Simulation summary

crystal  symmetry  method  result
NiPtCu  Imm2  r²SCAN  sizes of spin moments (with spin-orbit coupling, Ni) 0.91 μB; sizes of spin moments (with spin-orbit coupling, Pt) 0.23 μB; net spin moment (with spin-orbit coupling) 1.10 μB per formula unit
Tl3PaU3Te8  R-3m  r²SCAN+rVV10  sizes of spin moments (with spin-orbit coupling, Pa) 1.00 μB; sizes of spin moments (with spin-orbit coupling, U) 2.56 μB
Tl3MnCl7  P4/mbm  r²SCAN+U+rVV10  sizes of spin moments (with spin-orbit coupling, Mn) 3.18 μB; net spin moment (with spin-orbit coupling) 3.00 μB per formula unit
BaAc2Mn2O7  I4/mmm  r²SCAN+U  sizes of spin moments (with spin-orbit coupling, Mn) 3.52 μB; net spin moment (with spin-orbit coupling) 8.00 μB per formula unit
BaRhNpS3  P21/m  r²SCAN  sizes of spin moments (with spin-orbit coupling, Rh) 0.26 μB; sizes of spin moments (with spin-orbit coupling, Np) 3.30 μB; net spin moment (with spin-orbit coupling) 3.24 μB per formula unit
RbTl3U2Te6  C2/m  r²SCAN+rVV10  sizes of spin moments (with spin-orbit coupling, U) 2.04 μB
CsU2(PO4)3  P21/c  r²SCAN+U  sizes of spin moments (with spin-orbit coupling, U) 1.58 μB; net spin moment (with spin-orbit coupling) 3.81 μB per formula unit
Na3PuO4(OH)2  Fdd2  r²SCAN+U  sizes of spin moments (with spin-orbit coupling, Pu) 0.97 μB; net spin moment (with spin-orbit coupling) 0.96 μB per formula unit
Np3As4  I-43d  r²SCAN  sizes of spin moments (with spin-orbit coupling, Np) 3.22 μB
RbEu2I5  P21/c  r²SCAN+rVV10  sizes of spin moments (with spin-orbit coupling, Eu) 6.92 μB; net spin moment (with spin-orbit coupling) 13.96 μB per formula unit
Ca2HfWO6  P21/c  r²SCAN+U  sizes of spin moments (with spin-orbit coupling, W) 0.90 μB
PuCu2P2  P-3m1  r²SCAN  sizes of spin moments (with spin-orbit coupling, Pu) 4.21 μB
Rb2PaSb2S6  C2/m  r²SCAN+rVV10  sizes of spin moments (with spin-orbit coupling, Pa) 0.84 μB; net spin moment (with spin-orbit coupling) 0.92 μB per formula unit
PuRhH5  Immm  r²SCAN  sizes of spin moments (with spin-orbit coupling, Pu) 4.31 μB; net spin moment (with spin-orbit coupling) 4.88 μB per formula unit
AmClF  P4/nmm  r²SCAN  sizes of spin moments (with spin-orbit coupling, Am) 6.12 μB
Rb3LiNp3Se8  R-3m  r²SCAN+rVV10  sizes of spin moments (with spin-orbit coupling, Np) 2.88 μB